Calculated properties

formula	symmetry	theory	remark	κ$_{L}$ along a at 300 K (BTE, r2SCAN+U) [W m-1 K-1]	lattice thermal conductivity along the b axis at 300 K (BTE, r2SCAN+U) [W m-1 K-1]	r²SCAN+U Boltzmann transport lattice thermal conductivity κ$_{lat}$ along [001] at 300 K [W m-1 K-1]	r2SCAN+U Boltzmann-transport lattice thermal conductivity κ$_{l}$ along the highest-κ direction at 300 K [W m-1 K-1]	r2SCAN+U BTE mean phonon thermal conductivity at 300 K neglecting phonon-isotope scattering [W m-1 K-1]
tetragonal NiAs$_{2}$O$_{4}$	P4$_{2}$/mbc	r²SCAN+U	without scattering by spins	5.34	5.34	9.35	9.35	6.73